DFT results

At the HSE06 hybrid DFT level, cobalt substituting for aluminum in wurtzite AlN (#186) (charge -1, spin 3/2, about C3v symmetry, nucleus: Al with 4 N at 1.84 to 1.91 Å, 3.06 Å from the atom with the most spin, mean of 3 alike) (remark: the isotropic part lacks core polarization) shows an isotropic component of the aluminum-27 hyperfine interaction of 1.38 MHz and a b(²⁷Al) = (A$_{∥}$ − A$_{iso}$)/2 of 0.66 MHz. At the r²SCAN on HSE06 geometries level, gallium substituting for aluminum next to calcium substituting for aluminum in sapphire (Al$_{2}$O$_{3}$) (charge 0, spin 1/2, about C1 symmetry, nucleus: Al with 6 O at 1.81 to 2.03 Å, 2.0 Å from the atom with the most spin) (remark: the isotropic part lacks core polarization) shows an isotropic component of the aluminum-27 hyperfine interaction of -12.7 MHz and a b(²⁷Al) = (A$_{∥}$ − A$_{iso}$)/2 of -0.50 MHz.